When Pt₂GaAl₃ in Immm is calculated with r2SCAN+rVV10, the E_form is -0.80 eV/atom.
We ran r2SCAN+rVV10 on ScRu₂Si₂ in I4/mmm and found that its E_form is -0.84 eV/atom.
We ran PBE on NaMgPt₂ in P4/mmm and found that its atomic volume is 17.1 Å³ per atom.
When BaAlGeH in P3m1 (temperature: 300, bands: hse06, carriers: holes, doping: 19) is calculated with AMSET without the carriers' screening of phonons (r2SCAN's bands fitted to HSE06's, with spin-orbit coupling), the p-type Seebeck coefficient S (10¹⁹ cm⁻³, 300 K, AMSET) is 265 uV/K.